First-principles data

Task: estimate the PBEsol (partly with r²SCAN force constants) + T-matrix and Boltzmann transport result for a Si substitutional on Ga in rhombohedral GaInO4Zn (space group R3m) (ordered approximant, net defect charge +1 e, 1×10²⁶ defects/m³, e-ph scattering omitted) (remark: the same calculation in r2SCAN missed its lab check on dopants that give free carriers; the defect's scattering is probably a little low; the real, disordered material conducts heat much less well).
Answer: ⟨τph-def⁻¹⟩ at 0.5 THz 0.0052 ns⁻¹, ⟨τph-def⁻¹⟩ at 1 THz 0.077 ns⁻¹, ⟨τph-def⁻¹⟩ at 1.5 THz 0.40 ns⁻¹, ⟨τph-def⁻¹⟩ at 2 THz 1.6 ns⁻¹, ⟨τph-def⁻¹⟩ at 3 THz 19 ns⁻¹ and ⟨τph-def⁻¹⟩ at 4 THz 16 ns⁻¹

Q: What does PBEsol (partly with r²SCAN force constants) + T-matrix and Boltzmann transport give for an I substitutional on As in AsGa (charge +2, defect conc. 1E20 cm-3, w/o free-carrier scattering) (remark: the same calculation in r2SCAN missed its lab check on dopants that give free carriers; the defect's scattering is probably a little low)?
A: The ⟨τph-def⁻¹⟩ at 0.5 THz is 0.063 ns⁻¹, the ⟨τph-def⁻¹⟩ at 1 THz is 1.7 ns⁻¹, the ⟨τph-def⁻¹⟩ at 1.5 THz is 36 ns⁻¹, the ⟨τph-def⁻¹⟩ at 2 THz is 57 ns⁻¹, the ⟨τph-def⁻¹⟩ at 3 THz is 42 ns⁻¹ and the ⟨τph-def⁻¹⟩ at 4 THz is 76 ns⁻¹.

Q: What does HSE06 (partly with r²SCAN force constants) + T-matrix and Boltzmann transport give for Ge on Sb's site in zinc-blende GaSb (space group F-43m) (charge -1, no free-carrier scattering, 1e20 defects/cm³) (remark: the same calculation in r2SCAN missed its lab check on dopants that give free carriers; the defect's scattering is probably a little low)?
A: The ⟨τph-def⁻¹⟩ at 0.5 THz is 0.0088 ns⁻¹, the ⟨τph-def⁻¹⟩ at 1 THz is 0.18 ns⁻¹, the ⟨τph-def⁻¹⟩ at 1.5 THz is 2.8 ns⁻¹, the ⟨τph-def⁻¹⟩ at 2 THz is 14 ns⁻¹ and the ⟨τph-def⁻¹⟩ at 3 THz is 5.6 ns⁻¹.

Q: What does r²SCAN + T-matrix and Boltzmann transport give for a N substitutional on C in 4H-CSi (space group P6_3mc) (4H, hex. C site, net charge +1, 1E+20 defects/cc, excl. free-carrier scattering) (remark: this method missed its lab check on dopants that give free carriers; the defect's scattering is probably a little low)?
A: The ⟨τph-def⁻¹⟩ at 2 THz is 0.0028 ns⁻¹, the ⟨τph-def⁻¹⟩ at 3 THz is 0.015 ns⁻¹, the ⟨τph-def⁻¹⟩ at 4 THz is 0.052 ns⁻¹, the ⟨τph-def⁻¹⟩ at 6 THz is 0.33 ns⁻¹, the ⟨τph-def⁻¹⟩ at 8 THz is 1.7 ns⁻¹ and the ⟨τph-def⁻¹⟩ at 12 THz is 11 ns⁻¹.

Task: estimate the PBEsol (partly with r²SCAN force constants) + T-matrix and Boltzmann transport result for Ce on a lattice site in cubic C (space group Fd-3m) (charge +2, defect conc. 1E20 cm-3, w/o free-carrier scattering) (remark: the same calculation in r2SCAN missed its lab check on dopants that give free carriers; from a small supercell, whose images affect the defect strongly).
Answer: ⟨τph-def⁻¹⟩ at 4 THz 37 ns⁻¹, ⟨τph-def⁻¹⟩ at 6 THz 190 ns⁻¹, ⟨τph-def⁻¹⟩ at 8 THz 240 ns⁻¹, ⟨τph-def⁻¹⟩ at 12 THz 75 ns⁻¹, ⟨τph-def⁻¹⟩ at 16 THz 160 ns⁻¹ and ⟨τph-def⁻¹⟩ at 24 THz 170 ns⁻¹

Task: estimate the HSE06 (partly with r²SCAN force constants) + T-matrix and Boltzmann transport result for interstitial O in cubic BN (space group F-43m) (charge -2, defect conc. 1E20 cm-3, w/o free-carrier scattering) (remark: the same calculation in r2SCAN missed its lab check on dopants that give free carriers; the defect's scattering is probably a little low).
Answer: ⟨τph-def⁻¹⟩ at 3 THz 0.89 ns⁻¹, ⟨τph-def⁻¹⟩ at 4 THz 3.0 ns⁻¹, ⟨τph-def⁻¹⟩ at 6 THz 18 ns⁻¹, ⟨τph-def⁻¹⟩ at 8 THz 81 ns⁻¹, ⟨τph-def⁻¹⟩ at 12 THz 250 ns⁻¹ and ⟨τph-def⁻¹⟩ at 16 THz 230 ns⁻¹

Q: What does PBEsol (partly with r²SCAN force constants) + T-matrix and Boltzmann transport give for a Rh substitutional on Mg in MgO (charge +1, defect conc. 1E20 cm-3, w/o free-carrier scattering) (remark: the same calculation in r2SCAN missed its lab check on dopants that give free carriers; the defect's scattering is probably a little low)?
A: The ⟨τph-def⁻¹⟩ at 2 THz is 1.1 ns⁻¹, the ⟨τph-def⁻¹⟩ at 3 THz is 6.5 ns⁻¹, the ⟨τph-def⁻¹⟩ at 4 THz is 27 ns⁻¹, the ⟨τph-def⁻¹⟩ at 6 THz is 140 ns⁻¹, the ⟨τph-def⁻¹⟩ at 8 THz is 56 ns⁻¹ and the ⟨τph-def⁻¹⟩ at 12 THz is 99 ns⁻¹.

Q: What does PBEsol (partly with r²SCAN force constants) + T-matrix and Boltzmann transport give for a W substitutional on Al in α-Al2O3 (charge +3, defect conc. 1E20 cm-3, w/o free-carrier scattering) (remark: the same calculation in r2SCAN missed its lab check on dopants that give free carriers; the defect's scattering is probably a little low)?
A: The ⟨τph-def⁻¹⟩ at 2 THz is 8.9 ns⁻¹, the ⟨τph-def⁻¹⟩ at 3 THz is 310 ns⁻¹, the ⟨τph-def⁻¹⟩ at 4 THz is 350 ns⁻¹, the ⟨τph-def⁻¹⟩ at 6 THz is 180 ns⁻¹, the ⟨τph-def⁻¹⟩ at 8 THz is 220 ns⁻¹ and the ⟨τph-def⁻¹⟩ at 12 THz is 210 ns⁻¹.

Q: What does HSE06 (partly with r²SCAN force constants) + T-matrix and Boltzmann transport give for interstitial Li in Ge (charge +1, defect conc. 1E20 cm-3, w/o free-carrier scattering) (remark: the same calculation in r2SCAN missed its lab check on dopants that give free carriers)?
A: The ⟨τph-def⁻¹⟩ at 0.5 THz is 0.0010 ns⁻¹, the ⟨τph-def⁻¹⟩ at 1 THz is 0.023 ns⁻¹, the ⟨τph-def⁻¹⟩ at 1.5 THz is 0.18 ns⁻¹, the ⟨τph-def⁻¹⟩ at 2 THz is 3.2 ns⁻¹, the ⟨τph-def⁻¹⟩ at 3 THz is 19 ns⁻¹ and the ⟨τph-def⁻¹⟩ at 4 THz is 23 ns⁻¹.

Q: What does HSE06 (partly with r²SCAN force constants) + T-matrix and Boltzmann transport give for a Cd substitutional on Ga in GaN (charge -1, defect conc. 1E20 cm-3, w/o free-carrier scattering) (remark: the same calculation in r2SCAN missed its lab check on dopants that give free carriers; the defect's scattering is probably a little low)?
A: The ⟨τph-def⁻¹⟩ at 1 THz is 0.064 ns⁻¹, the ⟨τph-def⁻¹⟩ at 1.5 THz is 0.42 ns⁻¹, the ⟨τph-def⁻¹⟩ at 2 THz is 2.1 ns⁻¹, the ⟨τph-def⁻¹⟩ at 3 THz is 94 ns⁻¹, the ⟨τph-def⁻¹⟩ at 4 THz is 68 ns⁻¹ and the ⟨τph-def⁻¹⟩ at 6 THz is 44 ns⁻¹.

Task: estimate the HSE06 (partly with r²SCAN force constants) + T-matrix and Boltzmann transport result for a Cu substitutional on Al in zinc-blende AlP (space group F-43m) (charge -2, defect conc. 1E20 cm-3, w/o free-carrier scattering) (remark: the same calculation in r2SCAN missed its lab check on dopants that give free carriers; the defect's scattering is probably a little low).
Answer: ⟨τph-def⁻¹⟩ at 1 THz 0.13 ns⁻¹, ⟨τph-def⁻¹⟩ at 1.5 THz 1.0 ns⁻¹, ⟨τph-def⁻¹⟩ at 2 THz 7.2 ns⁻¹, ⟨τph-def⁻¹⟩ at 3 THz 190 ns⁻¹, ⟨τph-def⁻¹⟩ at 4 THz 82 ns⁻¹ and ⟨τph-def⁻¹⟩ at 6 THz 94 ns⁻¹

Q: What does HSE06 (partly with r²SCAN force constants) + T-matrix and Boltzmann transport give for a Cd substitutional on Al in AlN (charge -1, defect conc. 1E20 cm-3, w/o free-carrier scattering) (remark: the same calculation in r2SCAN missed its lab check on dopants that give free carriers; the defect's scattering is probably a little low; from a small supercell, whose images affect the defect strongly)?
A: The ⟨τph-def⁻¹⟩ at 2 THz is 3.3 ns⁻¹, the ⟨τph-def⁻¹⟩ at 3 THz is 140 ns⁻¹, the ⟨τph-def⁻¹⟩ at 4 THz is 280 ns⁻¹, the ⟨τph-def⁻¹⟩ at 6 THz is 63 ns⁻¹, the ⟨τph-def⁻¹⟩ at 8 THz is 84 ns⁻¹ and the ⟨τph-def⁻¹⟩ at 12 THz is 99 ns⁻¹.